Computed values

According to r²SCAN, LiGaH$_4$ (space group #152) has a shear modulus μ of 4.3 GPa and a Young's modulus of elasticity of 11 GPa.
At the r2SCAN+rVV10 level, Mg8O7(OH)2 (space group P-1) shows a shear modulus μ of 98 GPa and a Young's modulus of elasticity of 238 GPa.
At the r²SCAN level, RbZrS2 (space group P63/mmc) shows a shear modulus μ of 37 GPa and a Young's modulus of elasticity of 92 GPa.
According to r2SCAN+rVV10, Tl$_2$AgAuCl$_4$ (space group #132) has a shear modulus μ of 8 GPa and a Young's modulus of elasticity of 21 GPa.
At the r²SCAN level, TaNiB$_2$ (space group #62) shows a shear modulus μ of 189.5 GPa and a Young's modulus of elasticity of 468 GPa.
According to r2SCAN+U, MnTaO2F4 (space group P1) has a shear modulus μ of 35 GPa and a Young's modulus of elasticity of 68 GPa.
At the r²SCAN level, NaMgAlF6 (space group Cm) shows a shear modulus μ of 46 GPa and a Young's modulus of elasticity of 114 GPa.
At the r²SCAN level, elpasolite Cs2NaBiF6 (space group Fm-3m) shows a shear modulus μ of 19 GPa and a Young's modulus of elasticity of 50 GPa.